| Crystal | Symmetry | Case | Theory | Result |
|---|---|---|---|---|
| Nb3CN2 | No. 12 | -1.5% biaxial strain in the (001) plane | DFT-PBEsol | unit-cell edge length a 10.18 angstrom; unit cell dimension b 3.066 angstrom; unit-cell edge length c 8.832 angstrom; crystallographic density D_x 8.412 g cm⁻³; average nearest-neighbor distance 2.168 angstrom; shortest C–neighbor distance in the first coordination shell 2.157 angstrom |
| ordered Ge0.375Si0.625 | No. 156 | - | DFT-r2SCAN | unit-cell edge length a 3.884 angstrom; unit-cell edge length c 12.85 angstrom; crystallographic density D_x 3.545 g cm⁻³; average nearest-neighbor distance 2.377 angstrom |
| Rb2VO3F | No. 62 | - | PBE+U | unit-cell edge length a 8.368 angstrom; unit cell dimension b 6.492 angstrom; unit-cell edge length c 10.91 angstrom |
| MnFe2Al | R-3m | -1% biaxial strain in the (11-20) plane | DFT (LDA) | unit-cell edge length a 3.901 angstrom; unit-cell edge length c 9.479 angstrom; crystallographic density D_x 7.659 g cm⁻³; average nearest-neighbor distance 2.368 angstrom; shortest Fe–neighbor distance in the first coordination shell 2.366 angstrom; d_max from Fe to its first coordination shell 2.406 angstrom |